| crystal | symmetry | case | theory | remark | result | measured |
|---|---|---|---|---|---|---|
| WPO5 | Pnma | +1% biaxial strain in the (001) plane | PBE | doubtful | density of states within about 0.4 eV of the Fermi level 0.363 states/eV per atom | - |
| zincblende gallium phosphide | - | on the lattice of AlP | HSE06@PBE | - | computed smallest direct gap 2.617 eV | unstrained GaP (zincblende, F-43m): smallest direct gap 2.78 eV (300 K) |
| Cs2Cd2Br3F3 | R-3m | - | PBEsol | - | hole mass (harmonic mean over directions) 0.481 m_e; shear modulus (Hill average) 19.58 GPa; Young's modulus (Hill average) 50.61 GPa; elastic constant C11 72.05 GPa; elastic constant C12 28.77 GPa | - |
| ScTlSe2 | R-3m | - | r²SCAN | - | lowest optical phonon at the zone centre (negative if imaginary) 44.82 cm⁻¹ | - |